rev-vdW-DF2 predicts that Ge2SnClF7 (space group Cm, monoclinic) has an alloy formation enthalpy from the C2/m parent compounds Ge2SnF8 and Ge2SnCl8 of 20.08 meV/atom.